DFT results

KEu₂GaP₂ (No. 72) by PBE+U → volume per atom 27.2 Å^3/atom
LiAlSi₂N₄ (No. 82) by PBE → unit cell dimension a 4.361 Å, length of lattice vector c 8.259 Å, theoretical density 3.090 g/cm³, mean NN distance 1.807 Å
Rh₃Cu (No. 47) by PBE → theoretical density 11.34 g/cm³, mean NN distance 2.656 Å, unit cell dimension a 2.706 Å, unit-cell parameter b 3.765 Å, length of lattice vector c 5.351 Å, average of the 12 shortest interatomic distances from the Rh site 2.683 Å
Mg₄SnSiO₈ (No. 156), under uniaxial strain of +1.5% in the [0001] direction by MACE-MPA-0 (machine-learned potential) → volume per atom 11.8 Å^3/atom